{"formula": "silver tetrachlorogallate", "sg": "P-42c, tetragonal", "xc": "r²SCAN+rVV10", "electron density of states mass [m_e]": 0.46, "effective density of conduction states at 300 K [per cm³]": 7.9e+18, "distance to the next conduction band [eV]": 0.98, "hole mass [m_e]": 7.4, "hole density of states mass [m_e]": 14, "effective density of valence states at 300 K [per cm³]": 1.3e+21}
{"formula": "Ba2BiS3", "sg": "Immm", "xc": "r²SCAN+rVV10", "absorption of a small sphere in water (400 to 700 nm) [μm²/μm³]": 8.2, "absorption of a small sphere in water (700 to 1350 nm) [μm²/μm³]": 11}
{"formula": "LaPt2In", "sg": "P63/mmc", "xc": "DFT-r2SCAN", "resistivity times mean free path along worst axis [×10⁻¹⁶ Ω m²]": 20.3}
{"formula": "TbPr2Rb3S6", "sg": "C2/m, monoclinic", "xc": "r²SCAN+rVV10 shifted to the HSE06 gap", "remark": "4f levels left out", "onset of direct absorption at 1 per μm [eV]": 3.60, "calculated onset above band gap [eV]": 0.47, "onset of direct absorption at 10 per μm [eV]": 3.71, "direct absorption at 589 nm [per μm]": 0.00, "efficiency of an ideal solar cell 0.5 μm thick by direct absorption [%]": 0.8}
{"formula": "CuY2TlTe4", "sg": "Cmcm, orthorhombic", "xc": "r²SCAN+rVV10", "field gradient Vzz (Tl) [×10²¹ V/m²]": 7.22, "field gradient's asymmetry (Tl)": 0.80, "field gradient Vzz (Y) [×10²¹ V/m²]": -0.32, "field gradient's asymmetry (Y)": 0.52, "field gradient Vzz (Cu) [×10²¹ V/m²]": 2.22, "field gradient's asymmetry (Cu)": 0.83}
{"formula": "C4H9N4Sb", "sg": "P-1, triclinic", "xc": "r²SCAN+rVV10", "bulk modulus [GPa]": 10}
{"formula": "Pd13In2", "sg": "P-1", "xc": "DFT-r2SCAN", "states at the Fermi level per eV per atom of its element (Pd 4d)": 1.22, "states at the Fermi level per eV per atom of its element (In 5s)": 0.075, "states at the Fermi level per eV per atom of its element (In 5p)": 0.15}
{"formula": "KRbCs2F4", "sg": "P2/m, monoclinic", "xc": "DFT-r2SCAN", "mean Bader charge (Cs) [e]": 0.89, "mean Bader charge (Rb) [e]": 0.88, "mean Bader charge (K) [e]": 0.88, "mean Bader charge (F) [e]": -0.88}
{"formula": "Pt2ZrGa", "sg": "P63/mmc", "xc": "DFT-r2SCAN", "mean Bader basin volume (Pt) [Å³]": 21.4, "mean Bader basin volume (Zr) [Å³]": 13.2, "mean Bader basin volume (Ga) [Å³]": 13.0}
{"formula": "C2H13B11KNO", "sg": "C2/m, monoclinic", "xc": "DFT-HSE06", "calculated least direct gap [eV]": 6.08, "calculated band gap with spin-orbit coupling [eV]": 6.08}
{"formula": "NdAu3Al7", "sg": "R-3c", "xc": "DFT-r2SCAN", "absorption of a small sphere in water (400 to 700 nm) [μm²/μm³]": 10, "absorption of a small sphere in water (700 to 1350 nm) [μm²/μm³]": 3.3}
{"formula": "SnAu3Ag7", "sg": "P3m1, trigonal", "xc": "DFT-r2SCAN", "permittivity at 633 nm (ε1)": -17, "permittivity at 633 nm (ε2)": 9.1}
{"formula": "AuPdSrBa", "sg": "Amm2, orthorhombic", "xc": "DFT-r2SCAN", "states at Fermi level with spin-orbit coupling [per eV per atom]": 0.43}
{"formula": "MgZn2Br6·6H2O", "sg": "Immm, orthorhombic", "xc": "r²SCAN+rVV10 shifted to the HSE06 gap", "refractive index at 589 nm (along a)": 1.70, "refractive index at 589 nm (along b)": 1.71, "refractive index at 589 nm (along c)": 1.73}
{"formula": "BaAl2P4O14", "sg": "P-1, triclinic", "xc": "GW (G0W0@r²SCAN)", "calculated band gap [eV]": 9.12}
{"formula": "ScGdGe2O7", "sg": "C2, monoclinic", "xc": "DFT-r2SCAN", "elastic constant (C44) [GPa]": 39.3, "elastic constant (C55) [GPa]": 74.3, "elastic constant (C66) [GPa]": 48.6, "elastic constant (C15) [GPa]": -4.2, "elastic constant (C25) [GPa]": 39.5, "elastic constant (C35) [GPa]": 19.9}
{"formula": "hexagonal samarium(III) oxide", "sg": "P-3m1, trigonal", "xc": "r²SCAN shifted to the HSE06 gap", "refractive index at 589 nm (across c)": 2.06, "refractive index at 589 nm (along c)": 2.02}
{"formula": "Co3SnP4O16", "sg": "Pm, monoclinic", "xc": "r²SCAN+U", "energy above hull [meV/atom]": 49, "density [g/cm³]": 4.07, "formation energy with spin-orbit coupling [eV/atom]": -2.031}
{"formula": "Sn3MgSc2", "sg": "C2/c, monoclinic", "xc": "DFT-r2SCAN", "elastic constant (C11) [GPa]": 111, "elastic constant (C12) [GPa]": 34.7, "elastic constant (C13) [GPa]": 50.9, "elastic constant (C22) [GPa]": 166, "elastic constant (C23) [GPa]": 24.8, "elastic constant (C33) [GPa]": 107}
{"formula": "Ga2RhV", "sg": "P4/mmm, tetragonal", "xc": "DFT-r2SCAN", "mean Bader charge (V) [e]": 0.66, "mean Bader charge (Rh) [e]": -0.77, "mean Bader charge (Ga) [e]": 0.05}
{"formula": "ZrHoSb", "sg": "I4/mmm, tetragonal", "case": "121Sb Mössbauer spectroscopy", "xc": "r²SCAN+rVV10", "isomer shift against InSb (Sb) [mm/s]": 2.15, "quadrupole coupling (Sb) [mm/s]": -0.90, "field gradient Vzz (Sb) [×10²¹ V/m²]": 2.05, "field gradient's asymmetry (Sb)": 0.00}
{"formula": "PtPdRhZr", "sg": "Pmmm, orthorhombic", "xc": "DFT-r2SCAN", "field gradient Vzz (Pd) [×10²¹ V/m²]": -5.60, "field gradient's asymmetry (Pd)": 0.14, "quadrupole coupling size (Pd) [MHz]": 89.4, "highest NQR line (Pd) [MHz]": 26.7}
{"formula": "C24H32N6NiO12", "sg": "P-1, triclinic", "xc": "r²SCAN+rVV10 shifted to the HSE06 gap", "onset of direct absorption at 1 per μm [eV]": 4.85, "calculated onset above band gap [eV]": 0.70, "onset of direct absorption at 10 per μm [eV]": 4.90, "direct absorption at 589 nm [per μm]": 0.00, "efficiency of an ideal solar cell 0.5 μm thick by direct absorption [%]": 0.0}
{"formula": "AlBaSi5O2N7", "sg": "P1, triclinic", "xc": "r²SCAN + spin-orbit coupling", "r2SCAN gap with the coupling [eV]": 4.48}